the gas-phase reaction HfH4 → HfH3 + H was studied in PBE0-D3(BJ) (remark: not checked against measurements), where its bond dissociation enthalpy (BDE) at 298 K equals 318.0 kJ mol⁻¹ and its reaction entropy ΔS<sub>r</sub> (298 K, 1 bar) equals 125 J/(mol K).
The reaction Ti-O + H2O → Ti-OH + H-O of one molecule with one Ti-O bond in amorphous TiSi2O6 (at one 1.81 Å bond picked as typical, with the attacked Ti bonded to 4 O, and the leaving O to 1 Si and 1 Ti at an angle of 155° to the bond, before the molecule comes) was studied in r2SCAN+rVV10 (remark: a learned potential made the glass), where its net atomic charge on the attacked Ti (Bader) equals 2.31 e and its atoms-in-molecules (AIM) net charge of the leaving oxygen equals -1.40 e.
H<sub>2</sub>S adsorbed on fluorinated bixbyite In<sub>2</sub>O<sub>3</sub>(111) with 3.4 bridging F per nm² (coverage 0.56 per nm², intact) was studied in RPBE-D3//r2SCAN+rVV10 (remark: not checked against measurements; at best metastable, as a reacted form is lower in r2SCAN+rVV10), where its E<sub>slab</sub>+ads − E<sub>slab</sub> − E<sub>ads</sub>,free equals -0.69 eV.
the reaction Mo(CH2CHCH2)Cp(CO)2(g) + 1/8 (CH3)3CNH2(g) → Mo(s) + 11/4 CH3CCH(g) + 1/8 CH3CN(g) + 2 CO(g) was studied in r2SCAN+rVV10//rev-vdW-DF2 (remark: this method missed its lab check, putting depositions too far uphill), where its electronic reaction energy ΔE<sub>r</sub> equals 6.75 eV, its reaction Gibbs energy at 200 °C with all gaseous species at partial pressures of 1 bar equals 3.34 eV, its reaction Gibbs energy at 300 °C with all gaseous species at partial pressures of 1 bar equals 2.70 eV and its reaction Gibbs energy at 400 °C with all gaseous species at partial pressures of 1 bar equals 2.07 eV.
A self-supporting film (orientation (100), thickness 0.44 nm) of RuSi (Pm-3m) (3 atomic layers, both faces Si-terminated, 300 K, current along [010]) was studied in PBEsol on rescaled r2SCAN geometries (remark: not checked against measurements), where its ballistic electrical conductance per unit width with a rigid -0.2 eV shift of the Fermi level equals 4.78 G₀/nm, its ballistic electrical conductance per unit width with a rigid -0.1 eV shift of the Fermi level equals 4.91 G₀/nm, its ballistic electrical conductance per unit width with a rigid +0.1 eV shift of the Fermi level equals 5.46 G₀/nm and its ballistic electrical conductance per unit width with a rigid +0.2 eV shift of the Fermi level equals 5.89 G₀/nm.
The reaction Ta(NMe2)5 → Ta(NMe2)4* + NMe2* (Ta(NMe2)5 = pentakis(dimethylamido)tantalum) at a full inhibitor layer of acetylacetone (enol) (bound by Hacac → C5H7O2* + ½ H2; 2.7 per nm²) on clean W(110) surface (1.48 nm² cell, gas at 10 Pa) was studied in transition-state theory on rev-vdW-DF2//r2SCAN+rVV10 (remark: not checked against measurements; from a constrained structure, not a true saddle; with estimated vibrations), where its Arrhenius activation energy at 250 °C, relative to the adsorbed state equals 5.06 eV, its log10 of the forward rate constant from the adsorbed state (s⁻¹) at 250 °C equals -39.1 and its log10 of the reactive sticking probability at 250 °C equals -53.5.
Within LAK on r2SCAN geometries, an O atom (neighbours Zn at 1.96 Å (which has 4 O), In at 2.18 Å (6 O), In at 2.26 Å (6 O), In at 2.38 Å (6 O); 3.27 Å from the defect) at an O vacancy (charge 0; the missing O was bonded to 1 In and 3 Zn; nearest metals Zn at 1.8 Å, Zn at 1.8 Å, Zn at 1.8 Å, In at 2.2 Å and Zn at 3.1 Å) in amorphous In-Zn oxide (In:Zn = 1:3) (remark: such values missed their lab check; a learned potential made the glass; includes a lasting rearrangement of the glass) is found to have a ¹⁷O quadrupole coupling constant (C_Q) of 2.08 MHz and an EFG asymmetry parameter η of 0.23.
A gain peak (mostly the symmetric N-H stretch of NH2 bonded to Si) in the infrared difference spectrum (after less before, reacting groups only, field normal to the surface, 20 cm-1 line width) of the step NH3(g) → NH2* + H* (at two bonded surface atoms (bare Si and bare Si)) on Si(110) covered with hydrogen except at the reacting site (1.3 nm² cell) was studied in r2SCAN+rVV10 (remark: not checked against measurements; this method's intensities are noisy on Si and Ge, and weak ones by twofold or more; the product may have lower forms), where its ΔI<sub>IR</sub> gained per cell (equal-height single line) equals 1.7 km/mol.